Computed values

We ran r²SCAN on the (221) surface of SrO (space group Pm-3m) and found that its surface formation energy is 0.47 J m⁻².

We ran r²SCAN on the (11-20) PtMgO3 surface (space group R3c) and found that its surface formation energy is 2.09 J m⁻².

When the (001) SnAuCu surface (space group I4/mmm) is calculated with PBEsol, the surface formation energy is 0.83 J m⁻².

When the (01-12) surface of CaC2O2N2 (space group R3c) is calculated with r²SCAN, the surface formation energy is 0.56 J m⁻².

When the (100) RhZrSb surface (space group F-43m) is calculated with r²SCAN+rVV10, the surface formation energy is 2.03 J m⁻².

When the (100) AlGa2Mn3 surface (space group Cmmm) is calculated with r²SCAN, the surface formation energy is 1.48 J m⁻².

When the (11-20) GaScO3 surface (space group P6_3cm) is calculated with r²SCAN, the surface formation energy is 1.12 J m⁻².

We ran r²SCAN+rVV10 on the (103) surface of HgBeTe2 (space group I-42d) and found that its surface formation energy is 0.51 J m⁻².

When the (111) Sc2CaTe4 surface (space group P2/m) is calculated with r²SCAN+rVV10, the surface formation energy is 0.44 J m⁻².

When the (015) surface of Sc3Mn4Ge4 (space group Immm) is calculated with r²SCAN, the surface formation energy is 1.46 J m⁻².

When the (100) surface of CaFeO3 (space group Pnma) is calculated with r²SCAN, the surface formation energy is 1.00 J m⁻².

When the (001) surface of Ti5AlSb2 (space group I4/mcm) is calculated with r²SCAN, the surface formation energy is 1.68 J m⁻².

We ran r²SCAN+rVV10 on the (11-1) HI3 surface (space group P2_1/c) and found that its surface formation energy is 0.14 J m⁻².

We ran r²SCAN+rVV10 on the (101) surface of Cd5OS4 (space group I-4m2) and found that its surface formation energy is 0.69 J m⁻².

When the (010) surface of Ag2I3Br (space group P-1) is calculated with r²SCAN+rVV10, the surface formation energy is 0.18 J m⁻².

When the (100) Ga3Rb surface (space group I-4m2) is calculated with r²SCAN, the surface formation energy is 0.56 J m⁻².

When the (120) AlCuTa surface (space group Amm2) is calculated with r²SCAN, the surface formation energy is 2.45 J m⁻².

We ran r²SCAN on the (11-23) TiSc3O6 surface (space group R-3) (remark: may be polar) and found that its surface formation energy is 1.38 J m⁻².

When the (10-3) surface of C14S4F8 (space group P21/c) is calculated with r²SCAN+D4, the surface formation energy is 0.08 J m⁻².

We ran r²SCAN on the (11-21) RuLuGe surface (space group P-62m) and found that its surface formation energy is 1.74 J m⁻².

When the (10-17) surface of Zr2MnFe3 (space group R-3m) is calculated with r²SCAN, the surface formation energy is 2.39 J m⁻².

We ran r²SCAN on the (111) L12 Pd3Fe surface (space group Pm-3m) and found that its surface formation energy is 1.62 J m⁻².

When the (201) GaPt2LaSi surface (space group P4/nmm) is calculated with r²SCAN, the surface formation energy is 1.24 J m⁻².

When the (01-15) surface of ZnInSbTe (space group R3m) is calculated with r²SCAN+rVV10 (remark: may be polar), the surface formation energy is 0.62 J m⁻².